Task: estimate the PBEsol result for a sheet of Zr2Se3Te.
Answer: valence band maximum below the vacuum level 5.7 eV

Q: What does r2SCAN give for a 2D sheet of indium tribromide?
A: The valence band maximum below the vacuum level is 7.7 eV.

Q: What does HSEsol give for a 2D sheet of Hf2ZrS6 (biaxial strain ε∥ = +1.5%)?
A: The valence band maximum below the vacuum level is 7.0 eV.

Q: What does r2SCAN give for a 2D sheet of BaBi2Te4?
A: The valence band maximum below the vacuum level is 6.0 eV.

Q: What does HSE06@PBE give for a 2D sheet of BiSbTe3 (biaxial strain ε∥ = +1.5%)?
A: The valence band maximum below the vacuum level is 5.4 eV.

Task: estimate the AM05 result for a 2D sheet of AsSbSTe2 (biaxial strain ε∥ = +3%) (remark: doubtful).
Answer: valence band maximum below the vacuum level 5.9 eV

Task: estimate the PBE0@PBE result for a 2D sheet of thallium monoiodide.
Answer: valence band maximum below the vacuum level 6.0 eV

Q: What does PBE give for a 2D sheet of bismuth tellurium chloride?
A: The valence band maximum below the vacuum level is 6.1 eV.